SnIn4S4 (No. 205)
functional: r²SCAN
magnetic moment: 0.00 μB per atom

RuMg2Y3 (No. 123)
functional: optB86b-vdW
magnetic moment: 0.00 μB per atom

NiSr2 (No. 12)
functional: r²SCAN
remark: the magnetic order is undecided
magnetic moment: 0.09 μB per atom

Al6Fe5 (No. 139)
functional: r²SCAN
magnetic moment: 0.00 μB per atom

Hf4UN6 (No. 63)
functional: r²SCAN
magnetic moment: 0.00 μB per atom

Zn3K2S4 (No. 13)
functional: r²SCAN
magnetic moment: 0.00 μB per atom

PrMgPt (P-62m)
functional: r²SCAN
remark: 4f moments left out
magnetic moment: 0.00 μB per atom

CrGaSe3 (No. 62)
functional: r²SCAN
magnetic moment: 0.00 μB per atom

BeFe4Dy (No. 191)
functional: r²SCAN
remark: 4f moments left out
magnetic moment: 1.44 μB per atom

GaAu2Mg3 (No. 164)
functional: r²SCAN
magnetic moment: 0.00 μB per atom

Zr2GeTe (No. 160)
functional: r2SCAN+rVV10
magnetic moment: 0.00 μB per atom

Tl2Se3 (C2/c)
functional: optB86b-vdW
magnetic moment: 0.00 μB per atom

SmCoGa2 (Cmmm)
functional: r²SCAN
remark: 4f moments left out
magnetic moment: 0.00 μB per atom

Cu2CdIn2Se5 (C2221)
functional: r²SCAN
magnetic moment: 0.00 μB per atom

ZnAg2SiTe4 (No. 121)
functional: r2SCAN+rVV10
magnetic moment: 0.00 μB per atom

AlNi2P (No. 14)
functional: GGA-PBEsol
magnetic moment: 0.00 μB per atom

Al8SiO14 (Pmc21)
functional: r²SCAN
magnetic moment: 0.00 μB per atom

Ca3(BO3)P (P63/mmc)
functional: r2SCAN+rVV10
magnetic moment: 0.00 μB per atom

Sc2GaTe (Cmcm)
functional: HSE
magnetic moment: 0.00 μB per atom

Ti3ScAs2 (No. 107)
functional: r2SCAN+rVV10
magnetic moment: 0.00 μB per atom

Ta2HfP (No. 63)
functional: r²SCAN
magnetic moment: 0.00 μB per atom

CrVO4-type TlPO4
functional: r2SCAN+rVV10
magnetic moment: 0.00 μB per atom

huntite-type HoAl3B4O12
functional: HSE
remark: 4f moments left out
magnetic moment: 0.00 μB per atom

CaTiAs2 (R-3m)
functional: r²SCAN
magnetic moment: 0.00 μB per atom